Computed values

## NiAl in Pm-3m, sodium diffusing by the vacancy mechanism, on Ni's site, paired with a vacancy of Ni
RPBE on r2SCAN geometries results
remark: not checked against measurements
vacancy–solute binding energy, positive for attraction: 0.10 eV